First-principles data

At the r²SCAN+SOC level, HfZrTaNbSn$_{2}$ (space group Ama2) shows a mean atomic volume of 21.0 Å^3/atom.